DFT results

We ran PBE0@PBE on a neutral chlorine vacancy in α-hafnium chloronitride (24-atom supercell) and found that its calculated widest gap near the Fermi level is 1.993 eV, its calculated gap between filled and empty levels is 1.614 eV, its net spin moment of the cell is 1 μB and its largest spin moment on one atom is 0.120 μB. Measurements on undoped HfNCl (β, R-3m) find a band gap of 3.5 eV (indirect, approximate).
When Sn substituting for Ga in Zr3Nb2Ga3 in P63/mcm (1 in 12) is calculated with GGA-PBEsol, the lattice constant a is 7.957 Å, the lattice constant c is 5.418 Å, the mean distance from the doped site to its 11 nearest neighbours is 2.935 Å and the change in volume per atom is 1.251 %.
When the (100) surface plane of orthorhombic In<sub>2</sub>NAs in Pmn2<sub>1</sub> (3.9 Å thick film) is calculated with HSE, the electron affinity is 3.32 eV.
When the (100) surface plane of rutile-type chromium(IV) oxide (4.4 Å thick film) is calculated with LDA, the magnetic moment is 0.67 μB/atom.